First-principles data

r2SCAN+rVV10 gives C7H6BrNO (No. 19) a C 2p orbital occupancy per atom of 2.8, a VBM-referenced center of mass of the occupied C 2p partial DOS of -4.92 eV, a H 1s orbital occupancy per atom of 0.6, a VBM-referenced center of mass of the occupied H 1s partial DOS of -6.18 eV, an O 2p orbital occupancy per atom of 4.5 and a VBM-referenced center of mass of the occupied O 2p partial DOS of -4.47 eV.
r²SCAN gives KVP2S7 (No. 5) an avg. spin mag. moment per V (own + induced) of 2 μ_B.